Computed values

Sc15VReRu8Pt7 (space group R3m), (20-25) slab | PBEsol | surface energy 2.14 J/m²
erbium tungsten nitride (Er4WN4) (space group P4/nmm), (111) slab | r2SCAN | surface energy 1.65 J/m²
Ni3Al4O9 (space group P-1), (001) surface | r2SCAN | surface energy 0.97 J/m²
ordered In0.5Al0.5Cl2 (space group P212121), (100) slab | r2SCAN | surface energy 0.05 J/m²